{"compound": "Tl2CdTe2", "space_group": "Ibam, No. 72", "method": "an optimally tuned hybrid with spin-orbit coupling", "calculated band gap [eV]": 1.41}
{"compound": "BaAu5Sn2", "space_group": "Immm, No. 71", "method": "DFT-r2SCAN", "density [g/cm³]": 11.99, "energy above competing phases [meV/atom]": 25, "cohesive energy [eV/atom]": 3.61, "states at Fermi level [per eV per atom]": 0.36}
{"compound": "Ag7CuCr8Zr8S32", "space_group": "Fmm2, No. 42", "method": "DFT-r2SCAN", "formation energy [eV/atom]": -1.19}
{"compound": "CePtSi", "space_group": "I41md", "method": "DFT-r2SCAN", "remark": "the magnetic order is undecided", "net magnetic moment [μB/atom]": 0.00}